Calculated properties

## thermal ALD growth of Mo on the (110) surface of molybdenum by successive exposures to bis(cyclopentadienyl)dihydridomolybdenum(IV), O2 and H2, doses: 10 Pa for 2 s then 100 Pa for 10 s then 100 Pa for 10 s, with 5 s purges
a mean-field microkinetic model on r2SCAN+rVV10//rev-vdW-DF2 (worse than guessing on published processes) results
remark: this model missed its lab check; the model has no sink for the precursor's carbon, so any that stays limits growth; saturation is unsure, as dense layers rebuild the surface; self-limited growth, with solid MoO2 favoured
net Mo gain per ALD cycle at a substrate temperature of 100 °C: 2.0 atoms/nm²
net Mo gain per ALD cycle at a substrate temperature of 300 °C: 1.6 atoms/nm²
net Mo gain per ALD cycle at a substrate temperature of 400 °C: 1.5 atoms/nm²

## thermal ALD of MoSi2 on the Si-terminated (112) face of MoSi2 in its tetragonal structure (MoBr4 pulse then SiH3CH3 pulse), doses: 10 Pa for 2 s then 100 Pa for 10 s, with 5 s purges
a mean-field microkinetic model on optB88-vdW//rev-vdW-DF2 (worse than guessing on published processes) results
remark: this model missed its lab check; growth from the precursor alone may be false; some by-products' volatility is assumed; saturation is unsure, as dense layers rebuild the surface; no growth of MoSi2, with solid MoBr2 favoured; that may be false, as this functional puts deposition too far uphill
net Mo gain per ALD cycle at a substrate temperature of 100 °C: 0.00 atoms/nm²
net Si gain per ALD cycle at a substrate temperature of 100 °C: 0.00 atoms/nm²

## Mo3Si film grown by thermal ALD from sequential Mo(C6H6)2 and Si2H6 exposures, in that order, on Si-terminated Mo3Si(110), doses: 10 Pa for 2 s then 100 Pa for 10 s, with 5 s purges
a mean-field microkinetic model on optB88-vdW//rev-vdW-DF2 (worse than guessing on published processes) results
remark: this model missed its lab check; the model has no sink for the precursor's carbon, so any that stays limits growth; no growth of Mo3Si, with solid SiC favoured; that may be false, as this functional puts deposition too far uphill
net Mo gain per ALD cycle at a substrate temperature of 300 °C: 0.00 atoms/nm²
net Si gain per ALD cycle at a substrate temperature of 300 °C: 0.00 atoms/nm²
net Mo gain per ALD cycle at a substrate temperature of 400 °C: 0.00 atoms/nm²
net Si gain per ALD cycle at a substrate temperature of 400 °C: 0.00 atoms/nm²